First-principles data

Ir grown on Ir(111) by thermal ALD from alternating exposures to (MeCp)Ir(cod) and N2O (doses: 10 Pa for 2 s then 100 Pa for 10 s, with 5 s purges, cod: 1,5-cyclooctadiene) was studied in a mean-field microkinetic model on rev-vdW-DF2 (worse than guessing on published processes) (remark: this model missed its lab check; the model has no sink for the precursor's carbon, so any that stays limits growth; self-limited growth, with solid C favoured), where its net areal density of Ir atoms added per cycle at 300 °C equals 0.44 atoms/nm².